Computed values

Within DFT-PBEsol, the (11-20) surface of Hf3GeB4 in P-6m2 is found to have a workfunction of 3.75 eV.
The (010) facet of orthorhombic TiPt2Zn in Pmmn was studied in DFT-r2SCAN, where its workfunction equals 4.61 eV.
Within DFT-r2SCAN, the (01-18) surface of Sc3WRu4 in R-3m is found to have a workfunction of 4.18 eV.
The (001) facet of monoclinic Ca2Hf9P12 in C2/m was studied in DFT-r2SCAN, where its workfunction equals 1.46 eV.
The (100) facet of cubic MgPd4 in P213 was studied in DFT-r2SCAN, where its workfunction equals 4.32 eV.
The (011) facet of orthorhombic Ti3O in Pmma was studied in DFT-r2SCAN, where its workfunction equals 3.78 eV.
Within DFT-r2SCAN, the (210) facet of cubic WMnFeAl in F-43m (non-spin-polarized) is found to have a workfunction of 4.28 eV.
The (103) facet of β-molybdenum digermanide in I4/mmm was studied in DFT-r2SCAN, where its workfunction equals 4.48 eV.
The (0001) facet of trigonal NaNb9C6Se6 in P-31m was studied in DFT-r2SCAN, where its workfunction equals 2.39 eV.
Within DFT-r2SCAN, the (21-30) surface of NiAs-type PtSb in P63/mmc is found to have a workfunction of 4.71 eV.
Within DFT-PBEsol, the (001) facet of tetragonal NiRh3Al5O in P-4m2 is found to have a workfunction of 8.50 eV.
Within r2SCAN+rVV10, the (100) facet of cubic IrSb2 in Pa-3 is found to have a workfunction of 4.48 eV.
The (11-26) facet of rhombohedral Mg2Ni3Pt in R-3m was studied in DFT-r2SCAN, where its workfunction equals 4.16 eV.
The (511) facet of orthorhombic MnFe2Al2 in Cmmm was studied in DFT-r2SCAN, where its workfunction equals 4.60 eV.
The (10-11) facet of hexagonal AgAl3 in P63/mmc was studied in r2SCAN+rVV10, where its workfunction equals 4.17 eV.
Within r2SCAN+rVV10, the (21-30) surface of Nb3W2Si3C in P63/mcm is found to have a workfunction of 4.66 eV.